We ran DFT-r2SCAN on RbY3F10 in Fm-3m (at 300 K) and found that its lattice thermal conductivity is 3.2 W/(m K), its isotopically pure lattice thermal conductivity is 3.2 W/(m K), its lattice thermal conductivity in 100 nm grains is 2.4 W/(m K), its lattice thermal diffusivity is 1.2 mm²/s, its isochoric heat capacity is 2.60 MJ/(m³ K) and its heat capacity weighted anharmonic linewidth percent of frequency is 2.6.
We ran DFT-r2SCAN on Au<sub>2</sub>SrO<sub>4</sub> in I4<sub>1</sub>/a and found that its rms displacement along one axis at 298 K (Sr) is 0.083 Å, its rms displacement along one axis at 298 K (Au) is 0.066 Å and its rms displacement along one axis at 298 K (O) is 0.084 Å.
We ran r2SCAN + SOC on holes in BaPdI<sub>4</sub>O<sub>12</sub> in P1 (remark: The holes are so heavy that they may hop rather than move in bands, which the calculation assumes) and found that its Seebeck coefficient at 300 K (doping 1e+18 per cm³) is 762 μV/K, its Seebeck coefficient at 300 K (doping 1e+19 per cm³) is 563 μV/K, its Seebeck coefficient at 300 K (doping 1e+20 per cm³) is 365 μV/K and its Seebeck coefficient at 300 K (doping 1e+21 per cm³) is 167 μV/K.
We ran r2SCAN+U on CaCoTeO5 in C2/c (remark: has imaginary modes) and found that its most imaginary phonon frequency is -50 cm-1 and its highest phonon frequency is 789 cm-1.